Calculated properties

## iron cobalt boride (FeCo3B2) (space group Fmm2)
MACE-MPA-0 (machine-learned potential) results
remark: doubtful: the cell and its end members may not have kept one structure
energy relative to the composition-weighted average of Fe2B and Co2B in their I4/mcm forms: -7.495 meV atom⁻¹